LAK gives LiFeF6 (space group R-3) a calculated band gap E_g of 2.32 eV.
PBEsol gives Al2MnS2Se2 (space group P1) a calculated band gap E_g of 1.34 eV.